Task: estimate the HSE06+D3(BJ) result for Nb5Se2 (I4/mmm).
Answer: E_form -0.57 eV per atom

Q: What does RPA@r2SCAN give for CFN (Pmmn)?
A: The E_form is -0.02 eV per atom.

Task: estimate the LDA result for Ta2Pt3 (Immm) (remark: doubtful: it includes the strain energy of another functional's geometry).
Answer: E_form -0.71 eV per atom

Q: What does rev-vdW-DF2 give for Br6Ge2Sn (C2/m)?
A: The E_form is -0.87 eV per atom.